Computed values

polar orthorhombic HfO$_{2}$ (space group Pca2_1) with 12.5% of the cations replaced by La and 6.25% of the anions replaced by F (stress-free, single Hf$_{28}$La$_{4}$O$_{60}$F$_{4}$ special quasirandom structure, collective polarization reversal through the Pbcm intermediate with oxygen crossing the cation planes) was studied in r2SCAN+rVV10, where its mean anion travel with respect to the cation sublattice equals 0.747 angstrom and its effective charge per anion over the polarisation reversal path equals -1.90 e.

an O vacancy with added 2 H near the interface of HfO2 on Si(001) (0.3 Å into the amorphous HfO2 from interface 1, the upper (001) face of Si against HfO2) was studied in HSE06 hybrid DFT (remark: one site in one model; this method missed its lab check), where its isotropic hyperfine coupling constant A$_{iso}$ of the 29Si nucleus with the most spin density, charge state +1 equals -238.3 MHz.

Within r2SCAN ΔSCF on r2SCAN+rVV10 geometries, an Al atom (bonded to 3 C, and to O of the surface) of intact adsorbed AlEt3 on hydroxylated monoclinic HfO$_{2}$ ($\bar{1}$11) facet with 2.3 terminal OH and 2.3 μ-OH groups per nm² (adsorbate coverage of 0.76 per nm²) (remark: not checked against measurements; a bond of the surface opens) is found to have an Al 2p3/2 BE shift vs. Al bonded to 3 C in AlEt3(g) of -1.57 eV, an initial-state part of the Al 2p3/2 shift (relative to Al bonded to 3 C in gaseous AlEt3) of -0.25 eV and a final-state (screening) part of the Al 2p3/2 shift (relative to Al bonded to 3 C in gaseous AlEt3) of -1.32 eV.

Within a collision-limit estimate on ωB97M-V//PBE0-D3(BJ), the gas-phase reaction YEtCl2 → YCl2 + Et (remark: not checked against measurements) is found to have a maximum possible log10 k∞ at 200 °C, k∞ in s⁻¹ of -11.7, a maximum possible log10 k∞ at 300 °C, k∞ in s⁻¹ of -6.4 and a maximum possible log10 k∞ at 400 °C, k∞ in s⁻¹ of -2.6.

the gas-phase dissociation GaCl(OMe)⁻ → GaCl⁻ + OCH3 was studied in ωB97M-V//ωB97X-D3(BJ) (remark: not checked against measurements), where its ΔE$_{diss}$(0 K) equals 3.92 eV.

the aqueous cleavage of the Si-As bond of SiH2(OH)-AsH2 (a cluster model of arsenic-doped silicon) by water (3 further explicit waters, in pure water, direct path with no adduct) was studied in ωB97M-V/C-PCM//B3LYP-D4 (remark: this method missed its lab check; the change with temperature is unreliable), where its log10 of the per-bond transition state theory rate in s⁻¹ at 80 °C in pure H2O equals 0.4 and its log10 of the per-bond transition state theory rate in s⁻¹ at 160 °C in pure H2O equals 1.4.

Within r2SCAN meta-GGA, an O atom (bonded to 4 In; 2.27 Å from the defect) at interstitial H (charge -1; as a hydroxyl; nearest metals Zn at 2.2 Å, Zn at 2.4 Å, In at 2.6 Å, In at 2.6 Å and In at 2.7 Å) in amorphous indium zinc oxide with an atomic In:Zn ratio of 1:1 (remark: such values missed their lab check; a learned potential made the glass; metals trap two of the electrons, and in HSE06 such forms are almost never as stable as charge +1; includes a lasting rearrangement of the glass) is found to have a nuclear quadrupole coupling constant C_Q of ¹⁷O of -2.13 MHz and an asymmetry parameter η of the electric field gradient tensor of 0.39.

HfHCl adsorbed on Hf/N-terminated HfN(100) was studied in rev-vdW-DF2, where its nearest surface N distance from adsorbate Hf equals 2.06 angstrom, its shortest bond from adsorbate Hf to surface Hf equals 3.08 angstrom, its nearest surface Hf distance from adsorbate Cl equals 2.69 angstrom, its nearest surface Hf distance from adsorbate H equals 2.03 angstrom, its Hf–Cl bond length in the adsorbate equals 2.47 angstrom and its Hf–H bond length in the adsorbate equals 1.98 angstrom.

HfBr$_{4}$ on (1×1)-H/Co(0001), H at fcc sites (undissociated, 1.19 molecules/nm²) was studied in r2SCAN+rVV10, where its slab deformation energy equals 0.00 eV, its adsorbate distortion energy equals 0.00 eV, its interaction energy of the strained adsorbate and surface in the distortion/interaction analysis equals -0.54 eV, its non-local van der Waals contribution to the adsorption energy equals -0.45 eV, its change in zero-point energy upon adsorption equals 0.01 eV and its highest harmonic ν̃ of the adsorbate equals 277 1/cm.

The reaction Mo(MeCp)(CO)2(NO) → Mo(MeCp)(CO)(NO)* + CO (Mo(MeCp)(CO)2(NO) = dicarbonyl(methylcyclopentadienyl)(nitrosyl)molybdenum) at a full inhibitor layer of acetic acid (bound by AcOH + NH2* → C2H3O2* + NH3; 4.3 per nm²), less one molecule per cell, on a-Si$_{3}$N$_{4}$ with an areal density of 4.3 per nm² for NH$_{2}$ and 4.3 per nm² for NH (1.16 nm² supercell, gas pressure 10 Pa) was studied in transition-state theory on rev-vdW-DF2//r2SCAN+rVV10 (remark: not checked against measurements; its edge-sharing tetrahedra may be unusually reactive; one patch of a glass that a learned potential made; the slab has a lower form; with estimated vibrations), where its log10(k/s⁻¹) from the adsorbed state at 250 °C equals -5.9.

Within r2SCAN meta-GGA, a W atom (bonded to 1 O at 2.12 Å and 8 W at 2.57 to 3.19 Å; in the electrode's outer plane) in a stack of W(110)/m-HfO$_{2}$(010)/W(110) (+5.6 O/nm²) (remark: one small model of the interface) is found to have a tungsten net charge from Bader partitioning of the ground-state density of 0.10 e.

Within RPBE on rescaled r2SCAN geometries, a self-supporting film (orientation (11$\bar{2}$0), thickness 0.65 nm) of Pd$_{2}$Si [P$\bar{6}$2m] ([1$\bar{1}$00] transport at 300 K, asymmetrically terminated film of 10 atomic planes, Pd outermost on top with the next Pd plane 0.44 Å below the cut) (remark: not checked against measurements) is found to have a width-normalized ballistic conductance of 3.57 G₀/nm, an area-specific ballistic conductance G$_{bal}$/A of 0.421 ×10¹⁵ S/m², a bulk-normalized ballistic conductance per area of 1.19 and a conductivity normalised by its bulk value at the same constant τ of 0.728.

Within rev-vdW-DF2, SiH2 adsorbed on Co/Si-terminated CoSi2(110) (remark: this method missed its lab check) is found to have a formation energy referenced to gas-phase SiH$_{4}$ and H$_{2}$ of -0.74 eV.

Within r2SCAN on HSE06 geometries, the (B$_{Si}$ + C$_{O}$) complex in alpha-quartz SiO$_{2}$ [P3$_{2}$21] (charge -1, spin 1, about C1 symmetry, nucleus: C with 1 B at 1.59 Å and 1 Si at 1.78 Å, part of the defect and with the most spin) (remark: in a test radical the isotropic part was over 25% off the all-electron value) is found to have an A$_{iso}$(¹³C) of 143 MHz and an anisotropic ¹³C HFC A$_{aniso}$ (A∥ = A$_{iso}$ + 2A_aniso) of -37.2 MHz.

Within HSE06 hybrid DFT, Ni on W's site in free-standing monolayer 2H-WSe2 (remark: a hybrid suits the metal reservoir poorly; a lower bound, as the guest's own compounds aren't counted; not checked against measurements) is found to have a neutral defect formation energy (W-rich, Ni from fcc Ni) of 3.68 eV and a neutral defect formation energy (Se-rich, Ni from fcc Ni) of 1.73 eV.

Within harmonic transition-state theory on optB88-vdW//rev-vdW-DF2, the reaction CuCl* + Al* → AlCl* + Cu* on Al-terminated θ-CuAl2(001) precovered with 15.7 Al per nm² (1.46 nm² cell) (remark: the same calculation in rev-vdW-DF2 missed its lab check on clean surfaces' barriers; the surface itself rearranges; an adsorbed state may be short-lived; the barrier may be too low, as DFT didn't follow the whole path; only an estimate, as no saddle converged) is found to have a 300 °C reverse rate constant per site at unit coverages, log10(k/s⁻¹) of 4.2.